HfO2(-111) (monoclinic, hydroxylated, 2.3 terminal OH nm⁻² + 2.3 bridging OH nm⁻²), surface Hf atom (bonded to 7 O; 1.6 Å below the adsorbate-free surface's top heavy atom) beside reacted HF (split into F (on Hf) and H (on O)), areal coverage of 0.76 per square nanometer / r²SCAN ΔSCF on r²SCAN+rVV10 geometries (remark: its lab check passed, but had no case like this; other products may be lower; less sure for a transition metal in a compound) / ΔBE(Hf 4f7/2) vs. the substrate peak: 0.30 eV / Hf 4f7/2 CLS in the initial-state approximation, relative to the substrate peak: 0.12 eV / final-state contribution to the Hf 4f7/2 core-level shift relative to the substrate peak: 0.18 eV
diamond cubic elemental silicon, substitutional silver atom (Ag_Si), charge state +1 / PBEsol (partly with r²SCAN force constants) + T-matrix (remark: not checked against measurements; rough, as its electronic state depends on the k-points; the force constants are rough; sensitive to a small gap between the defect's levels) / resonance frequency for phonon scattering: 1.4 THz
one H atom captured in an O vacancy in a-InGaZnO_x (In:Ga:Zn = 1:3:6), charge state +1, H bonded to Ga (1.63 Å) and Zn (1.74 Å), closest O 2.73 Å away from H / r²SCAN (remark: a learned potential made the glass; this method's wavenumbers just missed their lab check) / harmonic ν_max of H: 1707 1/cm / QTAIM charge of H: -0.44 e
amorphous oxide of In and Ga in the atomic ratio 2:1, Ga atom (bonded to 5 O; 2.56 Å from the defect) at interstitial H (charge +1; as a hydroxyl; nearest metals Ga at 2.4 Å, In at 2.4 Å, Ga at 2.6 Å, Ga at 2.6 Å and In at 2.8 Å) / r²SCAN (remark: not checked against measurements; a learned potential made the glass; includes a lasting rearrangement of the glass; without the cell's charged background, about 0.2 eV higher per unit of positive charge; with the core hole its sign may differ) / initial-state Ga 1s core-level shift (CLS) from the mean Ga binding energy in the defect-free film: -0.04 eV / Ga 1s binding energy shift in the initial-state approximation, relative to the same atom without the defect: 0.16 eV
CHCH2CCCHCHC + O → CHCHCCCHCHC + OH reaction with all species adsorbed on Ir(211) / harmonic transition-state theory on optB88-vdW//rev-vdW-DF2 (remark: the same calculation in rev-vdW-DF2 missed its lab check on barriers) / log10 of the forward rate coefficient in s⁻¹ per surface site at 200 °C, for unit coverages of the reactants: 3.7 / log10 of the forward rate coefficient in s⁻¹ per surface site at 300 °C, for unit coverages of the reactants: 5.3 / log10 of the forward rate coefficient in s⁻¹ per surface site at 400 °C, for unit coverages of the reactants: 6.4 / log10(k_rev/s⁻¹) at 300 °C, per site at unit coverages: 3.7
fragmentation of adsorbed Al(CH3CH(CH2)CH3)3 into surface-bound Al(CH3CH(CH2)CH3)2 and CH3CH(CH2)CH3 species on the (111) face of Al3Sc terminated by aluminum and scandium / optB88-vdW//rev-vdW-DF2 (remark: the same calculation in rev-vdW-DF2 missed its lab check) / intrinsic activation energy of the surface step, from the adsorbed reactant: 0.30 eV / transition-state energy relative to the gas-phase reactant: -1.39 eV
gas-phase ion-pair formation e⁻ + SnMeBr → SnBr⁺ + CH3⁻ + e⁻ / PBE0-D3(BJ)//ωB97X-D3(BJ) (remark: not checked against measurements) / Eth (thermochemical, 0 K): 9.48 eV
the reaction NH2* + O* → NH* + OH* on Si-terminated C54-TiSi2(111) / harmonic transition-state theory on RPBE//rev-vdW-DF2 (remark: the surface itself rearranges) / log10 of the forward rate coefficient in s⁻¹ per surface site at 200 °C, for unit coverages of the reactants: 1.8 / log10 of the forward rate coefficient in s⁻¹ per surface site at 300 °C, for unit coverages of the reactants: 3.7 / log10 of the forward rate coefficient in s⁻¹ per surface site at 400 °C, for unit coverages of the reactants: 5.0 / log10(k_rev/s⁻¹) at 300 °C, per site at unit coverages: 9.2
carborundum (space group P6_3mc, No. 186), I3 (T2) stacking fault on (0001) / HSE06 on r²SCAN geometries / change in electron potential energy across the fault in the direction of the cation face: -0.254 eV
adsorbate-free Si0.25Ge0.75(001)-(2×1), reaction GeH4(g) → GeH3* + H* (dissociative adsorption) at the two atoms of one dimer (bare Si and bare Si), 2.51 nm² slab cell / HSE06-D3(BJ)//r²SCAN+rVV10 (remark: not checked against measurements; one random arrangement of the alloy) / ΔE_ads before reaction (negative if bound): -0.45 eV / energy of reaction, from isolated reactants to product: -2.38 eV
extra Li atom in fluorosilicate glass (SiOF) with 7% F, midgap Fermi level / PBEsol on r²SCAN geometries (remark: not checked against measurements; the glass is a bond-switching model) / thermodynamically stable charge state: 1 e
gas-phase reaction CH3CH2OH + Si(NH2)(OSiH3)3 → NH3 + Si(OSiH3)3(OCH2CH3), second reactant: a molecular model of an amino group on oxide; surface modeled: silicon oxynitride / transition-state theory with Eckart tunneling on PBE0-D3(BJ)//ωB97X-D3(BJ) (remark: not checked against measurements) / log10 k at 100 °C (high-pressure limit, k in cm³ molecule⁻¹ s⁻¹): -24.5 / log10 k at 200 °C (high-pressure limit, k in cm³ molecule⁻¹ s⁻¹): -22.9 / log10 k at 300 °C (high-pressure limit, k in cm³ molecule⁻¹ s⁻¹): -21.9 / log10 k at 400 °C (high-pressure limit, k in cm³ molecule⁻¹ s⁻¹): -21.1